{"formula": "Zr₃N₂", "sg": "R3m, no. 160", "case": "(112̄0) facet, slab thickness = 9.6 Å", "xc": "r²SCAN+SOC", "near-Fermi-level density of states (DOS, window half-width ≈ 0.2 eV) [states/eV per atom]": 0.653}
{"formula": "BaSr₃O₈", "sg": "Fmmm, no. 69", "xc": "SevenNet-l3i5 (machine-learned potential)", "modulus of rigidity (Hill average) [GPa]": 25.63, "isotropic Young's modulus in the Voigt–Reuss–Hill (VRH) scheme [GPa]": 67.58, "highest Γ-point phonon frequency of the simulation cell [1/cm]": 901.7, "SrO₂–BaO₂ mixing energy (Immm endmembers as reference) [meV/atom]": 12.21, "Poisson's ratio (Voigt–Reuss–Hill average)": 0.318, "aggregate compressional wave velocity VP [km/s]": 4.623}
{"formula": "alpha-Pt₂Si", "case": "Sb substituting for Pt, doped with 25% antimony", "xc": "r²SCAN+SOC", "near-Fermi-level density of states (DOS, window half-width ≈ 0.4 eV) [states/eV per atom]": 0.400}
{"formula": "Cd₃HgGe₂Te₈", "sg": "C2, no. 5", "xc": "HSE06", "calculated band gap [eV]": 1.7}